DFT results

r2SCAN meta-GGA run on Nb3S4 (P6_3/m), C_S defect (6-fold site), on 1 of 16 sublattice sites finished: lattice constant a = 9.555 Å, lattice constant c = 3.377 Å, mean distance from the doped site to its 6 nearest neighbours = 2.353 Å, change in volume per atom = -2.104 %
DFT (PBEsol) run on rhombohedral BiAlO3 (R3c), Y_Bi defect, on 1 of 8 sublattice sites finished: calculated widest gap near the Fermi level = 3.005 eV, calculated gap between filled and empty levels = 3.005 eV
HSE06 hybrid DFT run on orthorhombic calcium zirconium oxide (Pnma), As_O defect (4-fold site), on 1 of 24 sublattice sites finished: calculated widest gap near the Fermi level = 1.966 eV, calculated gap between filled and empty levels = 1.686 eV, net spin moment of the cell = 1 μB, largest spin moment on one atom = 0.361 μB
PET-OMat-S (machine-learned potential) run on U2N2S (P-3m1), neutral v_N defect, relative to the pure elements, supercell of 30 atoms finished: formation energy = 3.78 eV
DFT (PBEsol) run on Ga2Al2NP3 (P3m1), (11-20) surface, 5.5 Å film finished: mean distance to the nearest neighbour = 2.154 Å, distance between the film's outermost nuclei = 4.305 Å, shortest distance between two atoms = 1.841 Å
EAM (force field) run on PtNi2Cu3(010) surface (Cm), 3.9 Å slab finished: surface energy = 2.25 J/m2
r2SCAN meta-GGA run on MgHg3Zn2Te6 (P3m1), In substituting for Hg (site 1 of 3), 1 in 9 finished: calculated widest gap near the Fermi level = 0.304 eV, calculated gap between filled and empty levels = 0.000 eV
rVV10 run on AsP (P3m1), neutral v_As defect, 36-site supercell, μ_As at the As-rich limit finished: formation energy = 1.90 eV